Co3Al2Ge2 (space group Immm) by DFT-r2SCAN → volume per atom 12.7 Å^3/atom
Ba₆SrCa₂Zn₃ (space group No. 35), +1.5% isotropic strain within the (001) plane by DFT-HSE06 → volume per atom 46.9 Å^3/atom
Sr2ZrPdO6 (space group Fm-3m) by DFT-HSE06 → volume per atom 12.9 Å^3/atom
Si₁₁C (space group No. 156) by DFT-HSE06 → volume per atom 18.4 Å^3/atom